1. gas-phase reaction TiCl4 → TiCl3 + Cl: r2SCAN+rVV10//PBE0-D3(BJ) reaction enthalpy Δ_rH at T = 298 K 406.1 kJ mol⁻¹
2. gas-phase reaction TiCl3 → TiCl2 + Cl: ωB97M-V//PBE0-D3(BJ) in PySCF reaction enthalpy Δ_rH at T = 298 K 420.7 kJ mol⁻¹
3. the gas-phase protolysis GeCl4 + HI → GeCl3I + HCl: r2SCAN-D4//ωB97X-D3(BJ) enthalpy change of the reaction at 298 K -7.0 kJ mol⁻¹
4. the gas-phase oxygen transfer Ru(tmm)(CO)2 + N2O → RuO(tmm)(CO)2 + N2, tmm: trimethylenemethane: PW6B95-D3(BJ)//ωB97X-D3(BJ) (remark: the same calculation in ωB97M-V missed its lab check on transition metals' reaction enthalpies; a species has a lower, rearranged form) enthalpy change of the reaction at 298 K -71.5 kJ mol⁻¹
5. gas-phase reaction Al(C2H5)2(MeCp) → Al(C2H5)(MeCp) + C2H5: ωB97M-V//PBE0-D3(BJ) (remark: not checked against measurements) reaction enthalpy Δ_rH at T = 298 K 308.1 kJ mol⁻¹
6. gas-phase reaction CoCp(CO)2 → Co(CO)2 + Cp: r2SCAN+rVV10//PBE0-D3(BJ) (remark: not checked against measurements) reaction enthalpy Δ_rH at T = 298 K 375.6 kJ mol⁻¹
7. gas-phase reaction cod → cyclo[CH2CH2CHCHCH2CHCHCH] + H, cod: 1,5-cyclooctadiene: CCSD(T)//PBE0-D3(BJ) (remark: not checked against measurements) reaction enthalpy Δ_rH at T = 298 K 358.7 kJ mol⁻¹
8. the gas-phase insertion ZnCl2 + SiH2 → Zn(SiH2Cl)Cl: r2SCAN-D4//ωB97X-D3(BJ) enthalpy change of the reaction at 298 K -248.3 kJ mol⁻¹
9. the gas-phase reaction ZrEt4 + H2S → ZrEt3(SH) + C2H6: ωB97M-V//PBE0-D3(BJ) (remark: not checked against measurements) reaction enthalpy ΔH_r at T = 298 K -156.2 kJ mol⁻¹, reaction Gibbs free energy at 298 K and 1 bar -153 kJ mol⁻¹, reaction Gibbs free energy at 500 K and 1 bar -152 kJ mol⁻¹, reaction Gibbs free energy at 700 K and 1 bar -152 kJ mol⁻¹
10. the gas-phase reaction Pt(hfac)2 + H2O → Pt(OH)(hfac) + Hhfac, hfac: hexafluoroacetylacetonato: ωB97M(2)//PBE0-D3(BJ) (remark: not checked against measurements) reaction enthalpy ΔH_r at T = 298 K 226.2 kJ mol⁻¹
11. gas-phase reaction SiH3OCH3 → SiH3O + CH3: rev-vdW-DF2//PBE0-D3(BJ) (remark: not checked against measurements) reaction enthalpy Δ_rH at T = 298 K 381.4 kJ mol⁻¹
12. gas-phase reaction Hacac → CH3C(OH)CHCO + CH3, Hacac: acetylacetone (enol): optB88-vdW//PBE0-D3(BJ) reaction enthalpy Δ_rH at T = 298 K 359.6 kJ mol⁻¹
13. gas-phase reaction Al(C2H5)2(dmap) → Al(CH3NCH2CH(CH3)O)(C2H5)2 + CH3, dmap: 1-dimethylamino-2-propoxide: ωB97M-V//PBE0-D3(BJ) (remark: not checked against measurements) reaction enthalpy Δ_rH at T = 298 K 328.0 kJ mol⁻¹
14. Nb(CH3)3Cl2 + SiH2 → Nb(SiH2CH3)(CH3)2Cl2 (insertion, gas phase): CCSD(T)//ωB97X-D3(BJ) (remark: the same calculation in ωB97M-V missed its lab check on transition metals' reaction enthalpies) enthalpy change of the reaction at 298 K -240.5 kJ mol⁻¹
15. gas-phase reaction CH3F → CHF + H2: RPBE//PBE0-D3(BJ) (remark: not checked against measurements) reaction enthalpy Δ_rH at T = 298 K 367.3 kJ mol⁻¹
16. gas-phase reaction RhCl(CO)2 → RhCl(CO) + CO: RPBE//PBE0-D3(BJ) (remark: not checked against measurements; spin-orbit coupling is treated only roughly) reaction enthalpy Δ_rH at T = 298 K 215.3 kJ mol⁻¹
17. ligand-exchange pathway from Ga(CH3)3 + BCl3 to Ga(CH3)2Cl + BCl2CH3 in the gas phase: PW6B95-D3(BJ)//ωB97X-D3(BJ) (remark: not checked against measurements) enthalpy change of the reaction at 298 K -92.4 kJ mol⁻¹
18. the gas-phase reaction In(OMe)3 + H2S → In(OMe)2(SH) + MeOH: PBE0-D3(BJ) (remark: not checked against measurements) reaction enthalpy ΔH_r at T = 298 K -76.2 kJ mol⁻¹, reaction entropy change at 298 K, 1 bar 18 J/(mol K)
19. protolysis reaction AlCl3(g) + HN(CH3)2(g) → Al(N(CH3)2)Cl2(g) + HCl(g): r2SCAN-D4//ωB97X-D3(BJ) enthalpy change of the reaction at 298 K 52.2 kJ mol⁻¹
20. the gas-phase reaction SiCl3(CH2CH2CH3) + SiH3OSiOSiH3 → SiCl(OSiH3)2(SiCl2(CH2CH2CH3)), second reactant: a molecular model of a twofold Si, which is a silylene; surface modeled: silica: PBE0-D3(BJ)//ωB97X-D3(BJ) (remark: not checked against measurements) enthalpy change of the reaction at 298 K -162.2 kJ mol⁻¹
21. gas-phase reaction V(iBu)4 → VH(iBu)3 + Me2C=CH2: ωB97M-V//PBE0-D3(BJ) (remark: not checked against measurements) reaction enthalpy ΔH_r at T = 298 K 104.3 kJ mol⁻¹, reaction Gibbs free energy at 298 K and 1 bar 53 kJ mol⁻¹, reaction Gibbs free energy at 500 K and 1 bar 16 kJ mol⁻¹, reaction Gibbs free energy at 700 K and 1 bar -22 kJ mol⁻¹
22. the gas-phase reaction BiH2(SiH3) → BiH + SiH4: PBE0-D3(BJ) (remark: not checked against measurements; spin-orbit coupling is treated only roughly) reaction enthalpy ΔH_r at T = 298 K 51.5 kJ mol⁻¹, reaction entropy change at 298 K, 1 bar 104 J/(mol K)
23. the gas-phase reaction HN(CH3)2 + cyclo[OSiH2OSiH2OSiH2OSiH2] → CH3N(CH3)SiH2OSiH2OSiH2OSiH2OH, second reactant: a molecular model of a siloxane ring of four Si; surface modeled: silica: r2SCAN-D4//ωB97X-D3(BJ) (remark: not checked against measurements) enthalpy change of the reaction at 298 K 27.0 kJ mol⁻¹
24. gas-phase reaction Al(dmap)(CH3)2 → Al(CH3N(CH3)CHCH(CH3)O)(CH3) + CH4, dmap: 1-dimethylamino-2-propoxide: r2SCAN+rVV10//PBE0-D3(BJ) (remark: not checked against measurements) reaction enthalpy Δ_rH at T = 298 K 160.3 kJ mol⁻¹